{"formula": "LaPdGaN", "sg": "P4/nmm", "xc": "r2SCAN+SOC", "D(E) averaged from about 0.4 eV below to about 0.4 eV above EF [states/eV per atom]": 0.328}